{"formula": "tetragonal Cu2HgO4", "sg": "I41/a", "case": "T/K = 300", "xc": "r2SCAN meta-GGA", "κL [W m-1 K-1]": 5.4, "isotopically pure lattice thermal conductivity [W m-1 K-1]": 5.4, "κph with boundary scattering for 100 nm grains [W m-1 K-1]": 3.6, "lattice thermal diffusivity αL [mm²/s]": 1.9, "constant-volume volumetric heat capacity ρc_v [MJ/(m³ K)]": 2.90, "heat-capacity-weighted anharmonic linewidth (% of frequency)": 1.8}
{"formula": "rhombohedral Y3IrO6", "sg": "R-3", "case": "T/K = 600", "xc": "r2SCAN meta-GGA", "lattice contribution to the thermal conductivity parallel to a [W m-1 K-1]": 4.6, "lattice contribution to the b-axis thermal conductivity [W m-1 K-1]": 4.6, "lattice thermal conductivity along [001] [W m-1 K-1]": 3.2}
{"formula": "Lu3AlO6", "sg": "R-3", "case": "at 300 K", "xc": "r2SCAN meta-GGA", "lattice contribution to the thermal conductivity parallel to a [W m-1 K-1]": 12, "lattice contribution to the b-axis thermal conductivity [W m-1 K-1]": 12, "lattice thermal conductivity along [001] [W m-1 K-1]": 11}
{"formula": "orthorhombic Sr2PbF6", "sg": "Immm", "case": "T/K = 300", "xc": "r2SCAN meta-GGA", "κL [W m-1 K-1]": 2.8, "isotopically pure lattice thermal conductivity [W m-1 K-1]": 2.8, "κph with boundary scattering for 100 nm grains [W m-1 K-1]": 2.0, "lattice thermal diffusivity αL [mm²/s]": 1.2, "constant-volume volumetric heat capacity ρc_v [MJ/(m³ K)]": 2.30, "heat-capacity-weighted anharmonic linewidth (% of frequency)": 4.8}
{"formula": "rhombohedral Y3RhO6", "sg": "R-3", "case": "T/K = 300", "xc": "r2SCAN meta-GGA", "lattice contribution to the thermal conductivity parallel to a [W m-1 K-1]": 14, "lattice contribution to the b-axis thermal conductivity [W m-1 K-1]": 14, "lattice thermal conductivity along [001] [W m-1 K-1]": 9.4}
{"formula": "Sr2TmTaO6", "sg": "P21/c", "case": "at 600 K", "xc": "r2SCAN meta-GGA", "κL [W m-1 K-1]": 2.0, "isotopically pure lattice thermal conductivity [W m-1 K-1]": 2.0, "κph with boundary scattering for 100 nm grains [W m-1 K-1]": 1.8, "lattice thermal diffusivity αL [mm²/s]": 0.70, "constant-volume volumetric heat capacity ρc_v [MJ/(m³ K)]": 2.83, "heat-capacity-weighted anharmonic linewidth (% of frequency)": 6.7}
{"formula": "cadmium metagermanate perovskite", "case": "T/K = 300", "xc": "r2SCAN meta-GGA", "lattice contribution to the thermal conductivity parallel to a [W m-1 K-1]": 6.7, "lattice contribution to the b-axis thermal conductivity [W m-1 K-1]": 7.2, "lattice thermal conductivity along [001] [W m-1 K-1]": 7.1}
{"formula": "orthorhombic Ba4TeS3", "sg": "Cmmm", "case": "T/K = 600", "xc": "r2SCAN+rVV10", "κL [W m-1 K-1]": 1.4, "isotopically pure lattice thermal conductivity [W m-1 K-1]": 1.4, "κph with boundary scattering for 100 nm grains [W m-1 K-1]": 1.0, "lattice thermal diffusivity αL [mm²/s]": 1.2, "constant-volume volumetric heat capacity ρc_v [MJ/(m³ K)]": 1.17, "heat-capacity-weighted anharmonic linewidth (% of frequency)": 7.9}